| formula | case | method | remark | theoretical VBM–CBM gap (counting any defect levels) [eV] |
|---|---|---|---|---|
| cubic rocksalt (B1) GaN with magnesium and niobium substituting 33.3% and 16.7% of the cations, respectively | zero stress, one Ga24Mg16Nb8N48 special quasirandom structure (SQS) | HSE06 on r²SCAN+rVV10 geometries | this method missed its lab check | 2.3 |
| HfO2 in the orthorhombic Pbcn structure with 6.25% Al on the cation sublattice and 1.56% charge-compensating vacancies on the O sublattice | +3% biaxial strain relative to the polar phase's (111) plane, lowest-energy orientation for this phase, one Hf30Al2O63 SQS cell | HSE06 on r²SCAN+rVV10 geometries | not checked against measurements | 5.6 |
| wurtzite-type Al0.83Sc0.17N with gallium substituted on 50% of the cation sites | zero stress, one Ga24Al16Sc8N48 special quasirandom structure (SQS) | HSE | this method missed its lab check | 4.2 |
| wurtzite Al0.75Sc0.25N with La on 16.7% of the cation sites | (0001) film at +2% biaxial strain, one quasi-random Al28Sc12La8N48 cell | HSE06 on r²SCAN+rVV10 geometries | this method missed its lab check | 3.3 |